Simulation summary

We ran hybrid DFT (HSE06) on the (11-20) surface of Mn3Co3Si2 (R3m) (3.9 Å film) and found that its magnetic moment is 2.22 Bohr magnetons per atom.

When SrCoGe2O6 (C2/c) is calculated with HSE12, the magnetic moment is 0.30 Bohr magnetons per atom.

We ran DFT (r2SCAN) on the (110) surface of RbKMnF6 (F-43m) (11.8 Å film) and found that its magnetic moment is 0.33 Bohr magnetons per atom.

When the Mn₂CoSn(110) surface (F4̄3m) (6.3 Å film) is calculated with optPBE-vdW (remark: doubtful: the cells may be in different spin or electronic states, so their differences needn't come from the stated change), the magnetic moment is 1.87 Bohr magnetons per atom.

We ran DFT-PBEsol on γ-MnO2 (C2/m) (remark: not the ground state) and found that its magnetic moment is 1.00 Bohr magnetons per atom.

When a slab model of the (112̄0) surface of LiCrSe₂ (about 7 Å thick ({110} on the underlying cubic axes)) is calculated with WC, the magnetic moment is 0.75 Bohr magnetons per atom.

We ran DFT-PBEsol on the (110) surface of Zr5RuFe4 (P4/mmm) (6.7 Å film) and found that its magnetic moment is 0.30 Bohr magnetons per atom.

When LaScMn₆Rh₆P₈ (P6̄m2) is calculated with DFT-PBEsol, the magnetic moment is 0.21 Bohr magnetons per atom.

We ran optPBE-vdW on the Ni₄Al(001) surface (Imma) (11.9 Å film) and found that its magnetic moment is 0.17 Bohr magnetons per atom.

We ran rVV10 on FeCuO (P4/nmm) (remark: not the ground state) and found that its magnetic moment is 1.13 Bohr magnetons per atom.

We ran DFT-PBEsol on a slab model of the (001) surface of MnNi₂ (about 11 Å thick ({100} on the underlying cubic axes), with Fe for the outermost Mn) and found that its magnetic moment is 1.45 Bohr magnetons per atom.

We ran vdW-DF2 on the (110) surface of Co2PtNiAl2 (P4mm) (5.9 Å film) and found that its magnetic moment is 0.31 Bohr magnetons per atom.